Simulation summary

- rhodium aluminide (RhAl) (Pm-3m), chromium incorporated on the rhodium sublattice (Cr$_{\mathrm{Rh}}$): optB86b-vdW on r2SCAN geometries (remark: not checked against measurements) solution energy of Cr relative to bulk Cr and bulk Rh 2.33 eV
- interstitial Sb atom in a-SiC:H with 42% H, charge q = -1, E$_F$ − E$_{VBM}$ = E$_g$/2, mean of the per-cell minimum-energy sites: r2SCAN+rVV10 on r2SCAN geometries (remark: not checked against measurements; the glass is a bond-switching model) solution energy referenced to bulk Sb 2.00 eV, solution energy relative to a free Sb atom -0.79 eV
- tungsten hemicarbide (W$_2$C) (P-31m), tantalum interstitial defect (Ta$_{\mathrm{i}}$): PBEsol on r2SCAN geometries (remark: not checked against measurements; it pushes an atom of W off its site) solution energy of Ta relative to bulk Ta 5.37 eV
- single interstitial B atom in a-Zr$_{41}$Si$_{11}$N$_{48}$, relaxed from the largest voids, site-averaged: r²SCAN (remark: not checked against measurements; a learned potential made the glass) solution energy referenced to bulk B 0.51 eV
- niobium disilicide (NbSi$_2$) (P6$_2$22), manganese incorporated on the silicon sublattice (Mn$_{\mathrm{Si}}$): PBEsol on r2SCAN geometries (remark: not checked against measurements) solution energy of Mn relative to bulk Mn and bulk Si 1.77 eV
- RuTi (Pm-3m), F bound to the Ru vacancy, 1 Ru and 4 Ti around the F atom, energy to form the vacancy counted, F$_2$ gas as the F source, removed Ru placed in a pure Ru reservoir: RPBE on rescaled r2SCAN geometries (remark: not checked against measurements) heat of solution without zero-point correction 0.30 eV, energy of dissolution (r2SCAN ZPVE included) 0.33 eV
- MoN (Pnma), Cd on N's site: PBEsol on r2SCAN geometries (remark: not checked against measurements; the perfect host can distort, which makes this less sure) defect formation energy of dissolved Cd, chemical potentials set by bulk Cd and N$_2$ 8.56 eV
- molybdenum hemicarbide (Mo$_2$C) (Pbcn), cadmium interstitial defect (Cd$_{\mathrm{i}}$): PBEsol on r2SCAN geometries (remark: not checked against measurements) solution energy of Cd relative to bulk Cd 7.56 eV
- amorphous phase of Zr$_2$Al$_2$O$_7$, one Ne atom, lowest-energy site in one cell, centered 2.04 Å from the nearest atom of the pristine glass, shortest contact Ne–O 2.46 Å: r2SCAN+rVV10 (remark: not checked against measurements; a learned potential made the glass; bonds of the glass change) binding energy of the dissolved species in the host (free gas as zero, negative if bound) 0.86 eV, ZPE correction to E$_{sol}$ 0.04 eV
- nickel disilicide (NiSi$_2$) (Fm-3m), titanium incorporated on the silicon sublattice (Ti$_{\mathrm{Si}}$): RPBE on r2SCAN geometries (remark: not checked against measurements) solution energy of Ti relative to bulk Ti and bulk Si -0.56 eV
- vanadium aluminium carbide (V$_2$AlC) (P6$_3$/mmc), platinum incorporated on the carbon sublattice (Pt$_{\mathrm{C}}$): r²SCAN (remark: not checked against measurements) Pt impurity formation energy, referenced to bulk Pt and diamond 5.50 eV
- zirconium(III) nitride (ZrN) (Fm-3m), osmium incorporated on the nitrogen sublattice (Os$_{\mathrm{N}}$): r²SCAN (remark: not checked against measurements) defect formation energy of dissolved Os, chemical potentials set by bulk Os and N$_2$ 8.00 eV